Simulation summary

According to HISS, interstitial cobalt in monoclinic HfO2 (P2_1/c, monoclinic) (total spin moment of 2 μB in the +1 charge state and 1 μB in the 0 charge state, with a metastable structure in the 0 charge state) (remark: the host also self-traps holes; such values missed their lab check) has a luminescence band width at 0 K for capture of a hole by the defect with charge 0 of 0.46 eV.